Simulation summary

According to r²SCAN, B2 PtAl in Pm-3m (-1.5% biaxial strain in the (001) plane) has an average volume per atom of 14.4 A^3/atom. According to PBEsol, orthorhombic SiHfO$_4$ in Cmmm, orthorhombic has a static dielectric constant of 21.8. Experimentally, SiHfO4 (amorphous) has a static permittivity of 15. According to MACE-MPA-0 (machine-learned potential), monoclinic ZrNb$_3$ in P2/m, monoclinic has a bulk modulus K of 136 GPa. According to r²SCAN, orthorhombic VPt$_2$Si$_3$ in Pmc2$_1$, orthorhombic (biaxial ε$_∥$ = +3%, (001) plane) (remark: doubtful) has an E$_{strain}$ of 27.60 meV atom⁻¹.